First-principles data

| Formula | System | Method | Remark | Reacting Ru-O distance at the transition state [Å] | Reacting Ru-C distance at the transition state [Å] |
|---|---|---|---|---|---|
| methylated amorphous SiO2 (a model of SiOCH), with 2.8 Si-CH3 and 1.4 OH per nm² | reaction [C4H11O3Si]* + Ru(tmm)(CO)3 → [C4H11O3Si]Ru(tmm)(CO)2* + CO (Ru(tmm)(CO)3 = tricarbonyl(trimethylenemethane)ruthenium) at a full inhibitor layer of butyltrihydroxysilane (bound by Si(nBu)(OH)3 → SiC4H11O3* + H*; 2.8 per nm²), 1.45 nm² cell | r2SCAN+rVV10 | an unconfirmed saddle; one patch of a glass that a learned potential made; the slab may have a lower form | 2.74 | 2.73 |